DFT results

NiCr2SnO6 (space group R3) / rigid-ion Morse (force field) / shear modulus (Hill average) 100.2 GPa / Young's modulus (Hill average) 258.4 GPa / elastic constant C11 346.6 GPa / elastic constant C12 146.7 GPa / elastic constant C13 136.4 GPa / elastic constant C33 316.6 GPa
Cr₃Rb₃SeS₅ (space group Cm) / MACE-MPA-0 (machine-learned potential) / shear modulus (Hill average) 29.12 GPa / Young's modulus (Hill average) 73.83 GPa / highest zone-centre vibration of the computed cell 300.5 cm⁻¹ / energy of mixing from RbCrSe2 and RbCrS2 in the R3m structure 3.125 meV/atom / Poisson's ratio (Hill average) 0.268 / longitudinal speed of sound in a polycrystal 4.786 km/s
Sr₃NF₃ (space group P2₁/m) / PET-MAD-S 1.6 (machine-learned potential) / shear modulus (Hill average) 33.44 GPa / Young's modulus (Hill average) 84.07 GPa / Poisson's ratio (Hill average) 0.257 / longitudinal speed of sound in a polycrystal 4.909 km/s / transverse speed of sound in a polycrystal 2.807 km/s / elastic Debye temperature 350.1 K
AgMgCsSe₂ (space group Cmme) / GGA-PBEsol / shear modulus (Hill average) 9.76 GPa / Young's modulus (Hill average) 25.27 GPa / Poisson's ratio (Hill average) 0.295 / longitudinal speed of sound in a polycrystal 2.636 km/s / transverse speed of sound in a polycrystal 1.422 km/s
K₄CsH₅ (space group C2/m) / GGA-PBEsol / shear modulus (Hill average) 9.80 GPa / Young's modulus (Hill average) 23.55 GPa / Poisson's ratio (Hill average) 0.202 / longitudinal speed of sound in a polycrystal 3.571 km/s / transverse speed of sound in a polycrystal 2.183 km/s
Al3PAs2 (space group I-4m2) / GFN1-xTB (tight binding) / shear modulus (Hill average) 31.25 GPa / Young's modulus (Hill average) 81.33 GPa / elastic constant C11 118.0 GPa / elastic constant C12 32.13 GPa / elastic constant C13 54.63 GPa / elastic constant C33 95.27 GPa
LiTlTiF6 (space group P312) / PET-OMat-S (machine-learned potential) / shear modulus (Hill average) 10.76 GPa / Young's modulus (Hill average) 28.43 GPa / elastic constant C11 46.24 GPa / elastic constant C12 21.17 GPa / elastic constant C13 17.16 GPa / elastic constant C33 37.12 GPa
Sr₃Na₃P₂Sb (space group P6̄2m) / PET-OMat-S (machine-learned potential) / shear modulus (Hill average) 25.76 GPa / Young's modulus (Hill average) 61.66 GPa / elastic constant C11 63.68 GPa / elastic constant C12 15.85 GPa / elastic constant C13 17.65 GPa / elastic constant C33 76.54 GPa
BaRbAs (space group P6₃/mmc) / PET-OMat-S (machine-learned potential) / shear modulus (Hill average) 13.65 GPa / Young's modulus (Hill average) 34.31 GPa / elastic constant C11 41.89 GPa / elastic constant C12 23.20 GPa / elastic constant C13 13.05 GPa / elastic constant C33 33.64 GPa
Zn5Se2Te3 (space group I-4m2) / Stillinger-Weber (force field) / shear modulus (Hill average) 29.04 GPa / Young's modulus (Hill average) 76.56 GPa / elastic constant C11 116.6 GPa / elastic constant C12 44.57 GPa / elastic constant C13 53.95 GPa / elastic constant C33 94.91 GPa
Au₃PdSc₂ (space group P4mm) / MACE-MPA-0 (machine-learned potential) / shear modulus (Hill average) 53.85 GPa / Young's modulus (Hill average) 140.4 GPa / elastic constant C11 152.4 GPa / elastic constant C12 100.0 GPa / elastic constant C13 87.14 GPa / elastic constant C33 228.8 GPa
Pb3Sn2HgTe6 (space group C2/m) / MACE-MPA-0 (machine-learned potential) / shear modulus (Hill average) 14.23 GPa / Young's modulus (Hill average) 37.70 GPa / Poisson's ratio (Hill average) 0.325 / longitudinal speed of sound in a polycrystal 2.695 km/s / transverse speed of sound in a polycrystal 1.373 km/s / elastic Debye temperature 142.1 K
CuSiP₂ (space group P4̄m2) / PET-OMat-S (machine-learned potential) / shear modulus (Hill average) 39.85 GPa / Young's modulus (Hill average) 104.5 GPa / elastic constant C11 139.0 GPa / elastic constant C12 53.55 GPa / elastic constant C13 73.38 GPa / elastic constant C33 155.2 GPa
Sn₄GeSi₃ (space group Cm) / PET-OMat-S (machine-learned potential) / shear modulus (Hill average) 33.56 GPa / Young's modulus (Hill average) 81.95 GPa / highest zone-centre vibration of the computed cell 331.5 cm⁻¹ / energy of mixing from Ge5Si3 and Sn5Si3 in the Cm structure 7.721 meV/atom / Poisson's ratio (Hill average) 0.221 / Vickers hardness (empirical estimate) 5.068 GPa
KRhTe2 (space group P-3m1) / PET-OMat-S (machine-learned potential) / shear modulus (Hill average) 21.57 GPa / Young's modulus (Hill average) 55.15 GPa / elastic constant C11 83.62 GPa / elastic constant C12 33.32 GPa / elastic constant C13 24.13 GPa / elastic constant C33 54.47 GPa
Ga₃In₃P₄Sb₂ (space group P3m1) / PET-MAD-S 1.6 (machine-learned potential) / shear modulus (Hill average) 30.03 GPa / Young's modulus (Hill average) 77.13 GPa / elastic constant C11 100.8 GPa / elastic constant C12 38.01 GPa / elastic constant C13 33.92 GPa / elastic constant C33 123.8 GPa